formula & symmetry & system & functional & remark & result \\
\hline
TiMoC & P3m1 & neutral Ti interstitial, 27-atom cell, from the pure elements & LAK & doubtful: it includes the strain energy of another functional's geometry & formation energy 7.41 eV \\
trigonal MnZnTe2 & P-3m1 & - & MACE-MPA-0 (machine-learned potential) & - & shear modulus (Hill average) 10.35 GPa; Young's modulus (Hill average) 28.98 GPa; elastic constant C11 65.57 GPa; elastic constant C12 41.37 GPa; elastic constant C13 37.25 GPa; elastic constant C33 71.92 GPa \\
tetragonal TlSe & I4/mcm & (101) surface, 8.1 Å film & PBE & - & electron affinity 4.06 eV \\
rhombohedral Mo2S3Se & R3m & point defect Ga_Mo (next to 6 S), 1 in 8 & r2SCAN+rVV10 & doubtful: it includes the strain energy of another functional's geometry & substitution energy 4.61 eV \\